Computed values

Task: estimate the LAK + Landauer transport result for the θ-CuAl2 (101)[010] symmetric tilt grain boundary with Cl replacing Al (1.08 solute atoms per nm²) (remark: the same calculation in r2SCAN missed its lab check on pure metals' clean boundaries; a lower structure of the clean boundary exists; may not be converged).
Answer: ΔRA relative to the clean boundary 0.106 fΩ m², resistance-area product 0.782 fΩ m², 1 − T̄ (T̄ = mean electron transmission probability) 42.8 % and ballistic Landauer conductance per unit area 0.5472 ×10¹⁵ S/m²

Task: estimate the PBEsol result for polar orthorhombic (Pca21) ZrO2 with Y on 6.25% of the cation sites and compensating vacancies on 1.56% of the O sites (stress-free, one quasi-random Zr30Y2O63 cell) (remark: not checked against measurements).
Answer: arithmetic mean of the Voigt and Reuss bulk moduli 203 GPa and shear modulus (Voigt–Reuss–Hill average) 95 GPa

Task: estimate the r2SCAN result for an O atom (bonded to 4 In; 3.32 Å from the defect) at an O vacancy (charge +2; the missing O was bonded to 3 In and 1 Zn; nearest metals In at 2.3 Å, Zn at 2.5 Å, In at 2.7 Å, In at 3.2 Å and In at 3.3 Å) in amorphous In-Zn oxide (In:Zn = 1:2) (remark: not checked against measurements; a learned potential made the glass; without the cell's charged background, about 0.2 eV higher per unit of positive charge; with the core hole its sign may differ).
Answer: O 1s binding energy shift in the initial-state approximation, relative to the O mean in the pristine film -0.03 eV and initial-state O 1s core-level binding energy shift relative to the same atom in the defect-free structure 0.41 eV

Q: What does optB88-vdW//rev-vdW-DF2 give for the reaction NHN* → NH* + N* on Mo(110) (remark: not checked against measurements)?
A: The ΔE_r (each adsorbed species calculated separately) is -2.20 eV.

Q: What does PBEsol on r2SCAN+rVV10 geometries give for a shorted capacitor of tetragonal (P4mm) BaTiO3 (001) between Ag(001) electrodes (17 cation planes thick, ending in BaO, fcc Ag strained to fit the film, abrupt single-domain model) (remark: the same calculation in HSE06 missed its lab check; sensitive to the k-mesh)?
A: The electron Schottky barrier height with polarization pointing away from the interface is 1.08 eV, the Φ_n (P pointing toward the interface) is 0.39 eV, the hole Schottky barrier height with polarization pointing away from the interface is 0.72 eV and the hole barrier height for polarization directed toward the interface is 1.41 eV.

Q: What does HSE06 give for titanium-doped Hf0.5Zr0.5O2 in the polar Pca2_1 phase, Ti on 18.8% of cation sites (stress-free, one quasi-random Hf13Zr13Ti6O64 cell) (remark: not checked against measurements)?
A: The orientationally averaged ε_∞ is 4.72.

Q: What does ωB97M(2)//PBE0-D3(BJ) give for the gas-phase reaction Al(EtCp)I2 → AlHI2 + cyclo[C(CHCH3)CHCHCHCH] (remark: not checked against measurements)?
A: The ΔH_rxn at 298 K is 193.8 kJ mol⁻¹.

Task: estimate the HSE06 result for interstitial H near the interface of nitrided SiO2 on the polar faces of 4H-SiC (1.0 Å into the amorphous SiO2 from interface 2, the C face, (000-1), of 4H-SiC against nitrided SiO2, bonded to 1 O at charge +1, bonded to 1 O at charge -1) (remark: one site in one model; the H stays a proton, with its electrons on the stack's own atoms; this method missed its lab check).
Answer: (0/-1) charge transition level above the VBM of amorphous SiO2 3.67 eV and E_C − E_t (0/-1, a-SiO2) 3.80 eV

Task: estimate the r2SCAN-D4/SMD//B3LYP-D4 with no outer waters result for the aqueous conversion of [SbCl(OH)2] (trigonal pyramidal, singlet) to [SbCl(OH)2(H2O)] (seesaw, singlet) (balanced by liquid water) (remark: not checked against measurements).
Answer: change in standard Gibbs free energy at 25 °C 0.9 kJ mol⁻¹

Q: What does RPBE//rev-vdW-DF2 give for the reaction TiCpCl3* + SiH3* → TiCpCl2* + SiH3Cl* on Si-terminated C54-TiSi2(111) (remark: only an estimate, as no saddle converged)?
A: The activation energy relative to the separately adsorbed reactants is 1.02 eV.

Task: estimate the HSE06 result for Au_i in alpha-Al2O3 (R-3c) (net spin 0 μB at charge +1 and 1 μB at charge 0, in a metastable form at charge +1) (remark: one charge is never the lowest (negative U); such values missed their lab check).
Answer: relaxation energy in charge state +1, from the equilibrium geometry of charge state 0 1.34 eV, Huang–Rhys factor in charge state +1, starting from the geometry of charge state 0 40, effective mode energy in charge state +1, one-dimensional +1/0 configuration coordinate 26 meV, relaxation energy in charge state 0, from the equilibrium geometry of charge state +1 1.42 eV, Huang–Rhys factor in charge state 0, starting from the geometry of charge state +1 40 and effective mode energy in charge state 0, one-dimensional +1/0 configuration coordinate 28 meV

Q: What does HSE06 give for As_O in monoclinic Ga2O3 (charge 0, spin 1/2, on the O site with 3 Ga at a mean 1.91 Å, about Cs symmetry, nucleus: Ga with 6 O at 1.94 to 2.09 Å, 4.46 Å from the atom with the most spin, mean of 2 alike) (remark: this charge is never the stable one)?
A: The ⁶⁹Ga quadrupolar coupling constant C_Q is 11.3 MHz, the η is 0.14, the net unpaired spin inside the atomic Voronoi polyhedron is 0.004 electrons, the spin-up minus spin-down s occupation in the atom's PAW sphere is 0.001 electrons, the N_p↑ − N_p↓ in the atom's PAW sphere is 0.002 electrons and the integrated d spin density inside the atomic PAW sphere is 0.001 electrons.